formula; space group; theory; remark; energy of mixing from LiMgP and LiMgAs in the F-43m structure [meV/atom]
Mg4Li4As3P; P-43m; MS2; doubtful: it includes the strain energy of another functional's geometry; 2.833